DFT results

Formula	Symmetry	Case	Functional	Result
Ga2CuPdCa	I-4m2, No. 119	P = 2.5 GPa	LDA	mean density of states in a window of roughly ±0.2 eV centred on EF 0.483 states/eV per atom
Ni6FeMn	P4/mmm, No. 123	-	PBEsol	formation enthalpy -0.09 eV atom⁻¹
Co6HfGe6	P6/mmm, No. 191	(10-10)-plane biaxial strain: -1.6%	PET-MAD-S 1.6 (machine-learned potential)	average volume per atom 12.5 Å3/atom
B2SbAs	Cm, No. 8	ordered Cm structure with 44% unlike-atom pairs	GW (G0W0@HSE06)	calculated bandgap energy 1.36 eV